olivine-type Mg2SiS4 in Pnma by r2SCAN → calculated density 2.44 g/cm^3, signed distance to the hull of all other phases (positive above) -45 meV atom⁻¹, cohesive energy per atom 4.16 eV/atom